Simulation summary

ωB97X-D3(BJ) predicts that gaseous ScCl3⁺ (doublet, cation of: scandium trichloride) has a zero-point vibrational energy of 0.100 eV.
r²SCAN + SOC predicts that La2CuGe6 [Amm2] (r2SCAN structure, axes b < a < c) has a G/A (ballistic) across (001) of 0.180 ×10¹⁵ S/m², a G/A (ballistic) across (100) of 0.325 ×10¹⁵ S/m², a G/A (ballistic) across (010) of 0.357 ×10¹⁵ S/m², a G/A (ballistic) across (110) of 0.321 ×10¹⁵ S/m², a G/A (ballistic) across (101) of 0.322 ×10¹⁵ S/m² and a G/A (ballistic) across (011) of 0.353 ×10¹⁵ S/m².
ωB97M-V//PBE0-D3(BJ) gives the gas-phase reaction GaCl2(NH2) → GaCl2 + NH2 (remark: not checked against measurements) a BDE_298 of 361.0 kJ/mol, a reaction Gibbs free energy at 298 K and 1 bar of 314 kJ/mol, a reaction Gibbs free energy at 500 K and 1 bar of 282 kJ/mol and a reaction Gibbs free energy at 700 K and 1 bar of 251 kJ/mol.
rev-vdW-DF2 predicts that SiH4 adsorbed on silicon-terminated CoSi2(111) after deposition of 16.1 at./nm² of silicon (1.12 nm² surface supercell) (remark: this method missed its lab check on clean surfaces) has an adsorbate binding energy (negative = attractive) of -0.19 eV and an adsorption energy relative to that on the clean surface (positive = destabilized) of 0.02 eV.
PBEsol on r²SCAN geometries gives one impact of a neutral 35 eV Ar atom on bare Si(100), with buckled dimers (p(2×2)) (incident along the normal, on a line that passes 1.79 Å from Si at the top and 0.84 Å from Si 1.4 Å below the top, slab at 0 K) (remark: not checked against measurements; one trajectory, not a mean) a ΔE from the pre-impact slab and free projectile to the relaxed slab and everything that left it, at rest of 4.18 eV.
rev-vdW-DF2 gives CHCO* dissociation to CHC* + O* at the (10-11) surface of ruthenium (remark: not checked against measurements) a reaction energy with each species adsorbed separately of -0.94 eV.
harmonic transition-state theory on RPBE//rev-vdW-DF2 gives loss of one F atom from adsorbed AlCl3F to the surface, forming AlCl3* and F*, on Al-terminated Al3Ta(110) a log10 of the rate constant of the forward reaction in s⁻¹ at 200 °C of 10.3, a log10 of the rate constant of the forward reaction in s⁻¹ at 300 °C of 10.8, a log10 of the rate constant of the forward reaction in s⁻¹ at 400 °C of 11.1 and a log10 of the reverse reaction rate per site in s⁻¹ at unit coverages and 300 °C of 10.2.
LDA predicts that rutile-phase TiO2 containing 2 Bi in place of Ti and 1 vacant O site per 8 formula units (most stable configuration found, fully relaxed cell, monoclinic Cm, parent rutile axes with a ≤ b, monodomain, constant strain, T = 0 K) (remark: the same calculation in r2SCAN+rVV10 missed its lab check; the cell is polar, so this may be a frozen ferroelectric's response; undoped rutile TiO2 comes out much too soft) has a c-axis large-signal dielectric constant κ for a ±1 MV/cm field swing of 39.5, a P(1 MV/cm) − P(0) along c in the stiffer sense of 3.39 μC cm⁻², a stored energy per unit volume at 1 MV/cm applied along c in the stiffer sense of 1.69 J/cm³, a field-induced polarisation along c at 1 MV/cm, softer sense of 3.42 μC cm⁻² and an ESD at 1 MV/cm (along c, softer polarity) of 1.71 J/cm³.
B2GP-PLYP-D3(BJ)//ωB97X-D3(BJ) predicts that gas-phase negative ion formation via e⁻ + GaH2Br → GaH2⁻ + Br (remark: not checked against measurements) has a 0 K thermochemical threshold energy of 2.90 eV.
r2SCAN predicts that the 90° partial dislocation of Shockley type in Al1 Sb1 [F-43m] (Burgers vector 1/6⟨112⟩, line along ⟨110⟩, glide plane (111), core structure: glide set, with the single-period reconstruction, dipole array with cores 21 Å apart) (remark: not checked against measurements; the cell has little or no gap, so it may not be converged) has an E_c at r_0 = b, Al/Sb core average of 0.189 eV/Å and a total energy per unit length of dislocation line, E_core + E_el + E_SF, Al/Sb core average of 0.491 eV/Å.
HSE06 predicts that an N3≡Al• dangling bond near the Si3N4/polar Al0.25Ga0.75N interfaces (0.7 Å into the Al0.25Ga0.75N from interface 1, the metal face, (0001), of Al0.25Ga0.75N against Si3N4, total charge 0, reaction: Al-H + H′2 → Al-H′ + HH′) (remark: one path at one site in one model; more than one step, with one saddle converged; not checked against measurements) has a forward reaction barrier of 0.91 eV and an energy of the transition state relative to the final state of 0.91 eV.
r2SCAN predicts that F on O's site in amorphous In-Ga-Zn oxide (In:Ga:Zn = 1:3:2) (charge -1, as a fluoride ion, with two electrons trapped near it, with F bonded to Ga at 1.90 Å, Zn at 2.25 Å, In at 2.39 Å) (remark: a learned potential made the glass; the ion has left its site, so it's more like an interstitial near a neutral vacancy) has a maximum harmonic wavenumber ν̃_max of the defect atoms, host held fixed of 422 1/cm and a Bader charge q_Bader of that F of -0.80 e.
transition-state theory on rev-vdW-DF2//r²SCAN+rVV10 gives the reaction [C5H7O2]* + Mo(NMe2)4 → NMe2* + [C5H7O2]Mo(NMe2)3 (Mo(NMe2)4 = tetrakis(dimethylamido)molybdenum) at a full inhibitor layer of acetylacetone (enol) (bound by Hacac + NH2* → C5H7O2* + NH3; 3.4 per nm²) on amorphous Si3N4, surface groups: 4.3 NH2/nm² + 4.3 NH/nm² (1.16 nm² slab cell, gas phase at 10 Pa) (remark: not checked against measurements; from a constrained structure, not a true saddle; its edge-sharing tetrahedra may be unusually reactive; one patch of a glass that a learned potential made; the slab has a lower form; with estimated vibrations) an activation energy for reaction out of the adsorbed state from the Arrhenius equation at 250 °C of 5.53 eV, a base-10 logarithm of the unimolecular rate constant from the adsorbed state in s⁻¹ at 250 °C of -40.2 and a log10 γ (γ = reaction probability per collision) at 250 °C of -51.9.
r²SCAN-D4//ωB97X-D3(BJ) predicts that dissociative electron attachment to gas-phase SiF(OH)2 producing SiF(OH)⁻ and OH (remark: not checked against measurements) has a 0 K thermochemical threshold energy of 3.47 eV.
RPBE//rev-vdW-DF2 gives BO on Al/Sc-terminated Al3Sc(111) (remark: the same calculation in rev-vdW-DF2 missed its lab check) an E_form (ref. BH3(g), H2O(g), H2(g)) of -1.17 eV.
r²SCAN+rVV10 predicts that tetragonal (P42/nmc) HfO2:Be with Be at a cation-site fraction of 9.38% and compensating V_O at an O-site fraction of 4.69% (unstressed, disorder represented by a single Hf29Be3O61 quasirandom cell) (remark: this method missed its lab check; the polar phase is strongly distorted; a more distorted form of the stress-free polar phase is lower; the tetragonal cell is distorted, and is tetragonal only on average) has an energy relative to the polar orthorhombic Pca2_1 phase of -79.5 meV per formula unit.